When a Zn atom (bonded to 4 O; 2.95 Å from the defect) at interstitial H (charge -1; as a hydroxyl; nearest metals Zn at 2.4 Å, Zn at 2.5 Å, In at 2.6 Å, Zn at 3.0 Å and Ga at 3.4 Å) in amorphous InGaZnO<sub>4</sub> (a-InGaZnO<sub>4</sub>) is calculated with r2SCAN (remark: such values missed their lab check; a learned potential made the glass; metals trap two of the electrons, and in HSE06 such forms are almost never as stable as charge +1), the C_Q(⁶⁷Zn) is 32.0 MHz and the asymmetry η<sub>Q</sub> of the quadrupole coupling tensor is 0.70.